Computed values

According to r2SCAN, TiZr2C3 [No. 164] has a ΔHf of -0.9 eV atom⁻¹.
According to r2SCAN, Ca3Ni6Ge2 [Im-3m] has a ΔHf of -0.3 eV atom⁻¹.
According to RPBE, a Ga2Ta5C3(01-12) slab [No. 166] has a RPBE adsorption energy of O of -1.355 eV.
According to r2SCAN, Ca2Ba3Si2N6 [No. 15] has a D_calc of 4.69 g/cm^3, an E_hull (compound itself excluded from the hull) of -35 meV/atom and a cohesive energy of 4.94 eV atom⁻¹.
According to r2SCAN, a Ta2Si(0 1 3) slab [No. 70] has a surface energy γ of 2.7 J m-2.
According to r2SCAN, Ca3BO3P [No. 194] has an atomic volume of 16 A^3/atom.
According to r2SCAN, Fe3Ta2Ge [No. 194] has a formation energy of the most stable exchange antisite pair of 0.82 eV.
At the r2SCAN+rVV10 level, MgCdSeS [P3m1] shows a K0 of 56 GPa.
According to r2SCAN, SnFeMn2 [No. 44] has a ΔHf of 0.0 eV atom⁻¹.
According to r2SCAN, MgZr2O5 [Cmcm] has a D_calc of 4.42 g/cm^3, an E_hull (compound itself excluded from the hull) of 56 meV/atom and a cohesive energy of 6.90 eV atom⁻¹.
At the the study of a defect (r2SCAN+rVV10, against HSE06's band edges) level, the Cd_Al defect in ordered Ga0.25Al0.75Sb [No. 215] shows an E_form (mid-gap Fermi level, growth conditions favoring the defect) of 0.33 eV.
At the r2SCAN, quasi-harmonic to first order level, Ru2MgSc3 [No. 123] shows a r2SCAN-calculated average linear thermal expansivity at T = 300 K of 9.7 ppm/K, a r²SCAN mean coefficient of linear thermal expansion (CLTE) between 300 and 1000 K of 10.2 ppm/K, a Grüneisen γ (300 K, r²SCAN) of 1.10, an αV BT (300 K, r²SCAN) of 2.27 MPa/K, a linear thermal expansion coefficient along the a axis at 300 K (r2SCAN) of 7.1 ppm/K and a r2SCAN lattice thermal expansion coefficient (1/b)(db/dT) at 300 K of 7.1 ppm/K.